Simulation summary

GePS (Pnna) by DFT (r2SCAN) → density 3.18 g/cm³, energy above competing phases -20 meV/atom, cohesive energy 3.64 eV/atom
ordered Ga₀.₆Al₁.₄Se₃ (Cc, No. 9) by DFT (r2SCAN) → density 4.17 g/cm³, energy above competing phases 2 meV/atom, cohesive energy 3.78 eV/atom
As1 In1 Se1 Ta1 (P3m1, No. 156) by r2SCAN+rVV10 → density 8.14 g/cm³, energy above competing phases 237 meV/atom, cohesive energy 4.61 eV/atom, states at Fermi level 0.50 per eV per atom
Al1 Ca1 Sc1 Si2 (Pnma, No. 62) by DFT (r2SCAN) → density 2.90 g/cm³, energy above competing phases 71 meV/atom, cohesive energy 4.36 eV/atom, states at Fermi level 0.27 per eV per atom
Ge3 Nd2 Se5 Te5 (Pmn2₁, No. 31) by vdW-DF3-opt2 → density 6.26 g/cm³, energy above competing phases 44 meV/atom, states at Fermi level 0.15 per eV per atom
marcasite-type RuSb₂ (Pnnm, No. 58) by DFT (r2SCAN) → density 8.87 g/cm³, energy above competing phases -139 meV/atom, cohesive energy 4.08 eV/atom; vs experiment: density 9.18 g/cm³ (loellingite, 298 K)
BiZn(OH)Te₂·5H₂O (Cm, No. 8) by optB86b-vdW → density 3.70 g/cm³, energy above competing phases 37 meV/atom
Ag5 Li3 P8 Si4 (P2, No. 3) by DFT (r2SCAN) → density 4.22 g/cm³, energy above competing phases 6 meV/atom, cohesive energy 3.54 eV/atom
Au9 Na7 S8 (C2, No. 5) by DFT (PBEsol) → density 6.78 g/cm³, energy above competing phases 9 meV/atom
Cs2 O3 Sn2 (R3̄m, No. 166) by DFT (r2SCAN) → density 4.98 g/cm³, energy above competing phases 22 meV/atom, cohesive energy 3.90 eV/atom; vs experiment: Cs2 O3 Sn2 (orthorhombic, Pnma): density 4.84 g/cm³
BaSrSbI (R3m) by DFT (r2SCAN) → density 4.54 g/cm³, energy above competing phases 8 meV/atom, cohesive energy 3.53 eV/atom
CuBe2BS4 (I-42m) by r2SCAN+rVV10 → density 3.23 g/cm³, energy above competing phases 1 meV/atom, cohesive energy 4.65 eV/atom